Formula & System & Theory & Remark & Average segregation energy per solute atom relative to the most stable site in bulk Al3Sc (negative if bound) [eV] \\
\hline
O at the asymmetric 35.4° grain boundary (1 -4 1)/(-11 -4 5) (Σ27) in L12 Al3Sc & lowest arrangement found, 1.88 solute atoms per nm² & DFT-PBEsol & not checked against measurements & -1.34 \\